Calculated properties

With HSE06 on r2SCAN geometries, we obtain for diamond (Fd-3m) with In on 3.12% of the C sites (5.5×10²¹ cm⁻³) (periodic array of neutral dopants, at the undoped r2SCAN lattice, no spin-orbit coupling) (remark: not checked against measurements; its carriers are neither clearly free nor bound; the valence band edge is ill-defined) a calculated ⟨EIB⟩ − EV of the lowest gap impurity band of 0.41 eV, a calculated bottom of the lowest impurity band in the gap, above the valence band edge of 0.06 eV, a calculated top of the lowest impurity band in the gap above the valence band edge of 1.66 eV, a lowest gap impurity band occupation of 96 %, an In weight of the lowest impurity band in the band gap of 27 % and an In-neighbor share of the lowest in-gap impurity band of 38 %.
Calculations on MgZnO2 (Pmc21) with Ge on 6.25% of the Mg sites (1.3×10²¹ cm⁻³) (ordered alloy, periodic array of neutral dopants, at the undoped r2SCAN lattice, no spin-orbit coupling) with LAK on r2SCAN geometries (remark: not checked against measurements; the valence band edge is ill-defined) yield a calculated ⟨EIB⟩ − EV of the lowest gap impurity band of 0.14 eV, a calculated bottom of the lowest impurity band in the gap, above the valence band edge of 0.05 eV, a calculated top of the lowest impurity band in the gap above the valence band edge of 0.23 eV, a lowest gap impurity band occupation of 100 %, a Ge weight of the lowest impurity band in the band gap of 0.0 % and a Ge-neighbor share of the lowest in-gap impurity band of 21 %.
Calculations on SnO2 (P42/mnm) with Se on 3.12% of the O sites (1.7×10²¹ cm⁻³) (periodic array of neutral dopants, at the undoped r2SCAN lattice, site symmetry m, no spin-orbit coupling) with HSE06 on r2SCAN geometries (remark: not checked against measurements; another form is close in energy, and other methods may prefer it) yield a calculated ⟨EIB⟩ − EV of the lowest gap impurity band of 0.59 eV, a calculated bottom of the lowest impurity band in the gap, above the valence band edge of 0.48 eV, a calculated top of the lowest impurity band in the gap above the valence band edge of 0.66 eV, a lowest gap impurity band occupation of 100 %, a Se weight of the lowest impurity band in the band gap of 27 % and a Se-neighbor share of the lowest in-gap impurity band of 11 %.